Simulation summary

According to rev-vdW-DF2, BiFMo (P-6m2, No. 187) has a ρ of 9.192 g/cm3, a mean nearest-neighbour distance of 2.590 Å, a lattice parameter a of 3.221 Å, a c of 13.03 Å and a ⟨dNN⟩ (Bi site, 12-fold coordination) of 3.214 Å.